{"compound": "Mn5NiSi6", "space_group": "P21/m", "method": "r²SCAN", "K_0 [GPa]": 109}
{"compound": "monoclinic BiSe2", "space_group": "C2/m, #12", "method": "r²SCAN+D4", "net magnetic moment μ [μB/atom]": 0.0}
{"compound": "rhombohedral NbAuSn2", "space_group": "R-3m, #166", "method": "r²SCAN", "crystal density [g cm⁻³]": 10.59, "decomposition energy ΔE_d (compound minus competing phases) [meV atom⁻¹]": 269, "atomization energy per atom [eV/atom]": 3.98, "electronic density of states at the Fermi level N(E_F) [per eV per atom]": 0.52}
{"compound": "monoclinic SrP2O6", "space_group": "P2_1, #4", "method": "r²SCAN+rVV10", "shear modulus G [GPa]": 23, "E-modulus [GPa]": 61}